Computed values

1. BaSr3Mg2Sb2As2 in Cm: PBEsol aggregate compressional wave velocity VP 3.916 km/s, aggregate shear-wave velocity VS 2.249 km/s, Debye temperature (elastic) 235.3 K
2. TaWN in P4/nmm, no. 129: HSE06 softest optical mode frequency at q = 0 (negative if unstable) 116.1 1/cm
3. In2Bi2Te5 in P-3m1, no. 164: rVV10 formation energy per atom -0.25 eV/atom
4. Al5C3N in P6_3mc, no. 186, -1% axial strain in the [11-20] direction: r2SCAN+D3(BJ)-ATM mean electronic dielectric constant ε∞ 6.457, polarization-averaged long-wavelength refractive index 2.541
5. YZrAs in P4/nmm, no. 129: HSE06 calculated bandgap energy 0.00 eV
6. B2 SrTe: PET-OMAD-S (machine-learned potential) (remark: without LO-TO splitting) highest optical phonon frequency at Γ 80 1/cm
7. HfCoZn in Cmcm: r2SCAN longest Zn–neighbour distance in the first coordination sphere 2.513 Å
8. Hg4MgSe4Te in Imm2: r2SCAN+rVV10 average volume per atom 29.6 A^3/atom
9. RuAl2 in Fddd, at 8 GPa: PET-OMAD-S (machine-learned potential) average volume per atom 13.1 A^3/atom
10. KInC2O6 in R-3, no. 148: r2SCAN (remark: doubtful) effective mass of electrons 0.89 m0
11. Zn2Cd2SeS3 in P1, no. 1: r2SCAN+rVV10 formation energy per atom -0.80 eV/atom
12. Mn2GaGe in I4mm: HSE06 density of states N(E) averaged over approximately EF ± 0.2 eV 0.404 states/eV per atom, spin polarisation in the vicinity of the Fermi level -35.92 %, largest local magnetic moment (spin contribution) 4.176 Bohr magnetons